Computed values

trigonal WNbS3Se (P3m1) / optB88-vdW / minimum optical phonon frequency ω_min at the Γ point (imaginary modes negative): 23.74 cm⁻¹
trigonal ordered MoS0.5Se1.5 (P3m1), +0.75% biaxial strain in the (0001) plane / PBE+D3(BJ) / minimum optical phonon frequency ω_min at the Γ point (imaginary modes negative): 30.36 cm⁻¹
Th2BiN2 (I4/mmm), at 1 GPa / PBEsol / minimum optical phonon frequency ω_min at the Γ point (imaginary modes negative): 59.31 cm⁻¹
orthorhombic ordered Si0.5Sn0.5 (Pmma), -2.4% biaxial strain in the (001) plane, other dimensions held / PBEsol (remark: doubtful) / minimum optical phonon frequency ω_min at the Γ point (imaginary modes negative): -32.77 cm⁻¹
BiSb3S6 (R3m) / PET-OMat-S+D3(BJ) (machine-learned potential) / minimum optical phonon frequency ω_min at the Γ point (imaginary modes negative): 21.28 cm⁻¹
tetragonal Sn2AlTaO6 (P4/mmm) / PBEsol / minimum optical phonon frequency ω_min at the Γ point (imaginary modes negative): -100.6 cm⁻¹
Heusler TiFe2Sn, -1.5% biaxial strain in the (001) plane, other dimensions held / PET-OMAD-S (machine-learned potential) / minimum optical phonon frequency ω_min at the Γ point (imaginary modes negative): 236.0 cm⁻¹
trigonal Ba2CaTi3O9 (P-3m1) / rigid-ion Morse (force field) / minimum optical phonon frequency ω_min at the Γ point (imaginary modes negative): 86.80 cm⁻¹
CaF2-type NiSi2, +1.5% biaxial strain in the (001) plane / MACE-MPA-0 (machine-learned potential) / minimum optical phonon frequency ω_min at the Γ point (imaginary modes negative): 251.8 cm⁻¹
trigonal Ge5Si (P3m1), +2.25% biaxial strain in the (11-20) plane, other dimensions held / PBE / minimum optical phonon frequency ω_min at the Γ point (imaginary modes negative): 57.71 cm⁻¹
trigonal Si3Ge2Sn (P3m1) / r²SCAN / minimum optical phonon frequency ω_min at the Γ point (imaginary modes negative): 60.29 cm⁻¹
orthorhombic ordered ZnS0.5Se0.25Te0.25 (Pmm2) / MACE-MPA-0 (machine-learned potential) / minimum optical phonon frequency ω_min at the Γ point (imaginary modes negative): 44.09 cm⁻¹
trigonal SnGe4Si (P3m1), -2.25% biaxial strain in the (11-20) plane / r²SCAN / minimum optical phonon frequency ω_min at the Γ point (imaginary modes negative): 45.25 cm⁻¹
orthorhombic ordered Zr0.25Ti0.75Si (Cmc21) / PET-OMat-S (machine-learned potential) / minimum optical phonon frequency ω_min at the Γ point (imaginary modes negative): 137.9 cm⁻¹
rhombohedral TaMnB4 (R3m) / MACE-MPA-0 (machine-learned potential) / minimum optical phonon frequency ω_min at the Γ point (imaginary modes negative): 172.0 cm⁻¹
tetragonal ordered Cs0.5Li0.5TaO3 (P4/mmm) / PBEsol / minimum optical phonon frequency ω_min at the Γ point (imaginary modes negative): -209.8 cm⁻¹ / average high-frequency dielectric constant: 5.912